formula; space group; system; theory; result
Ta6AlSnC4; P-6m2, hexagonal; -; r²SCAN; DOS within ~0.4 eV of E_F 0.325 states/eV per atom
BaPbTi2O6; I4mm, tetragonal; +2% biaxial strain in the (110) plane; SevenNet-0 (machine-learned potential); average volume per atom 15 Å³/atom